Calculated properties

the aqueous cleavage of the Si-O bond of Si(OH)2-O in the ring Si(OH)2O(SiH2O)2 (a cluster model of strained SiO2) by acid hydrolysis with H3O⁺, 3 further explicit waters, etchant at 1 mol/L, associative path / LC-ωPBE-D3(BJ)/SMD//B3LYP-D4 (remark: this method missed its lab check; probably too high, as the hydronium must stay beside the bond) / Gibbs free energy of the reactant complex relative to the separated reactants at 25 °C: 34.4 kJ mol⁻¹ / ΔG of the first intermediate (adduct) vs. separated reactants at 25 °C: 72.2 kJ mol⁻¹ / ΔG(separated reactants → adduct Int2) at 25 °C: 95.7 kJ mol⁻¹ / G_rel of the product complex (25 °C, reference: infinitely separated reactants): 39.5 kJ mol⁻¹
the aqueous cleavage of the Si-O bond of Si(OSiH3)2F-OSiH3 (a cluster model of SiO2) by H3PO4 with H3O⁺, 3 further explicit waters, etchant at 1 mol/L, its parts already together, associative path / ωB97M-V/C-PCM//B3LYP-D4 (remark: this method missed its lab check) / Gibbs free energy of the reactant complex relative to the separated reactants at 25 °C: 25.4 kJ mol⁻¹ / G(TS1) − G(separated reactants) for Si–O formation at 25 °C: 64.6 kJ mol⁻¹ / ΔG of the first intermediate (adduct) vs. separated reactants at 25 °C: 62.7 kJ mol⁻¹ / ΔG(separated reactants → adduct Int2) at 25 °C: 67.2 kJ mol⁻¹ / Gibbs free energy of TS3 (Si-O bond cleavage) relative to the separated reactants at 25 °C: 67.9 kJ mol⁻¹ / G_rel of the product complex (25 °C, reference: infinitely separated reactants): 48.0 kJ mol⁻¹
wet-chemical oxidation of the germanium–silicon bond in Ge(SiH3)2(OH)–SiH3 (SiGe cluster model) by aqueous peracetic acid, 3 further explicit waters, etchant at 1 mol/L, multistep oxidation / r2SCAN-D4/SMD//B3LYP-D4 (remark: this method missed its lab check) / Gibbs free energy of the reactant complex relative to the separated reactants at 25 °C: 14.9 kJ mol⁻¹ / relative Gibbs energy of the intermediate (bond unbroken, 25 °C, separated reactants = 0): 42.2 kJ mol⁻¹ / Gibbs energy of the second transition state relative to the separated reactants (Ge-O forms, Ge-Si breaks and O-O breaks, 25 °C): 34.4 kJ/mol / G_rel of the product complex (25 °C, reference: infinitely separated reactants): -414.3 kJ mol⁻¹
aqueous-phase reaction of the HF2⁻ anion with the cyclic silicon nitride cluster SiF2NH(SiH2NH)2 that breaks the Si–N bond of SiF2-NH, 3 further explicit waters, etchant at 1 mol/L, associative path / r2SCAN-D4/SMD//B3LYP-D4 (remark: this method missed its lab check) / Gibbs free energy of the reactant complex relative to the separated reactants at 25 °C: 23.1 kJ mol⁻¹ / free energy of TS1 (Si–F formation with H transfer) relative to the isolated reactants at 25 °C: 40.6 kJ mol⁻¹ / ΔG of the first intermediate (adduct) vs. separated reactants at 25 °C: 11.2 kJ mol⁻¹ / ΔG_TS2 (Si-O bond forming + H transfer, T = 25 °C, relative to the free reactants): 54.5 kJ mol⁻¹ / ΔG(separated reactants → adduct Int2) at 25 °C: -9.9 kJ mol⁻¹ / ΔG(TS3, Si–N cleavage + H transfer) vs. separated reactants at 25 °C: 2.3 kJ mol⁻¹
Si–H bond-breaking reaction of the model silicon cluster Si(SiH3)(OH)2-H with water in the aqueous phase, 3 further explicit waters, in pure water, associative path / PBE0-D3(BJ)/SMD//B3LYP-D4 (remark: this method missed its lab check) / Gibbs free energy of the reactant complex relative to the separated reactants at 25 °C: 4.5 kJ mol⁻¹ / free energy of the adduct intermediate relative to the isolated reactants at 25 °C: 83.2 kJ mol⁻¹ / relative Gibbs energy of TS2 (Si-H cleavage and H transfer, 25 °C, separated reactants = 0): 83.3 kJ mol⁻¹ / G_rel of the product complex (25 °C, reference: infinitely separated reactants): -67.6 kJ mol⁻¹
the aqueous cleavage of the Si-Cl bond of Si(OSiH3)(OH)2-Cl (a cluster model of SiO2 with leftover Cl) by F⁻, 3 further explicit waters, etchant at 1 mol/L, associative path / LC-ωPBE-D3(BJ)/SMD//B3LYP-D4 (remark: this method missed its lab check) / Gibbs free energy of the reactant complex relative to the separated reactants at 25 °C: 12.4 kJ mol⁻¹ / G(TS1) − G(separated reactants) for Si–F formation at 25 °C: 35.1 kJ mol⁻¹ / free energy of the adduct intermediate relative to the isolated reactants at 25 °C: 4.5 kJ mol⁻¹ / Gibbs energy of the Si–Cl cleavage transition state (TS2) at 25 °C measured from the reactants at infinite separation: 7.2 kJ mol⁻¹ / G_rel of the product complex (25 °C, reference: infinitely separated reactants): -53.5 kJ mol⁻¹
the aqueous cleavage of the Si-O bond of SiF3-OB(OH)3⁻ (a cluster model of borosilicate glass) by water, 3 further explicit waters, in pure water, associative path / LC-ωPBE-D3(BJ)/SMD//B3LYP-D4 (remark: this method missed its lab check) / Gibbs free energy of the reactant complex relative to the separated reactants at 25 °C: 12.4 kJ mol⁻¹ / G(TS1) − G(separated reactants) for Si–O formation at 25 °C: 30.7 kJ mol⁻¹ / ΔG of the first intermediate (adduct) vs. separated reactants at 25 °C: 19.9 kJ mol⁻¹ / ΔG(separated reactants → adduct Int2) at 25 °C: -2.3 kJ mol⁻¹ / ΔG(separated reactants → H-transfer TS3) at 25 °C: 17.0 kJ mol⁻¹ / Gibbs energy ΔG at 25 °C of the third intermediate (an adduct) referenced to infinitely separated reactants: 5.9 kJ mol⁻¹
Si–Ge scission by OH⁻(aq) in SiGe underneath its native oxide (cluster model: Si(OSiH3)3-GeH3), 3 further explicit waters, etchant at 1 mol/L, associative path / ωB97M-V/C-PCM//B3LYP-D4 (remark: this method missed its lab check) / Gibbs free energy of the reactant complex relative to the separated reactants at 25 °C: 44.2 kJ mol⁻¹ / G(TS1) − G(separated reactants) for Si–O formation at 25 °C: 41.8 kJ mol⁻¹ / ΔG of the first intermediate (adduct) vs. separated reactants at 25 °C: -6.2 kJ mol⁻¹ / Gibbs energy of the Si–Ge cleavage transition state (TS2) at 25 °C measured from the reactants at infinite separation: 2.3 kJ mol⁻¹ / G_rel of intermediate 2 after bond scission and attachment of a new group to the center (25 °C, reference: separated reactants): -48.4 kJ mol⁻¹ / ΔG(separated reactants → H-transfer TS3) at 25 °C: -37.6 kJ mol⁻¹